Simulation summary

Compound  System  Method  Remark  Quadrupole coupling C_Q of ¹⁷O [MHz]
non-crystalline InGaZnO<sub>4</sub>  O atom (bonded to 1 In, 2 Ga and 1 Zn; 3.68 Å from the defect) at interstitial H (charge -1; as a hydroxyl; nearest metals Zn at 2.4 Å, Zn at 2.5 Å, Ga at 2.5 Å, Ga at 2.5 Å and In at 2.8 Å)  LAK on r2SCAN geometries  such values missed their lab check; a learned potential made the glass; metals trap two of the electrons, and in HSE06 such forms are almost never as stable as charge +1; the sign means little, as η is near 1  -2.53